Computed values

When scheelite-type RbTcO4 (space group I41/a) is calculated with r2SCAN, the net magnetic moment is 0.00 μB/atom.